First-principles data

1. IrRhPdO6 (space group P-31c): hybrid DFT (HSE06) sizes of the largest moments within atomic spheres (Ir) 0.81 μB, sizes of the largest moments within atomic spheres (Pd) 0.47 μB, sizes of the largest moments within atomic spheres (Rh) 0.26 μB, sizes of the largest moments within atomic spheres (O) 0.17 μB
2. SnPuKF6 (space group P3): r2SCAN+U magnetic moment 0.00 μB per atom
3. Pr4CuO7 (space group C2/m): hybrid DFT (HSE06) (remark: 4f levels left out) calculated band gap 3.32 eV
4. Na4Ba3P4 (space group Immm): DFT (r2SCAN) r2SCAN gap without the coupling 0.54 eV
5. Al3IrMg3Ge2 (space group P-62m): DFT (r2SCAN) states at the Fermi level 0.43 per eV per atom
6. Pt2AgZn3 (space group P4/mmm): DFT (r2SCAN) reflectance (450 nm) 48 %, reflectance (550 nm) 61 %, reflectance (633 nm) 68 %, reflectance (650 nm) 69 %
7. MnMo3B4 (space group Pmm2): DFT (r2SCAN) mean Bader basin volume (Mo) 12.5 Å³, mean Bader basin volume (Mn) 9.3 Å³, mean Bader basin volume (B) 8.1 Å³
8. Cs3Re2OCl10 (space group I4/mmm): r2SCAN+rVV10 bulk modulus 18 GPa